H2O2(ads) on Rh(111) precovered with cyclopentadienyl (Cp) groups at 1.9 per nm², 1.57 nm² surface supercell by rev-vdW-DF2 → shortest bond from adsorbate O to surface Rh 2.29 Å, longest O-H bond length within the adsorbate 1.01 Å, O-O bond length within the adsorbate 1.50 Å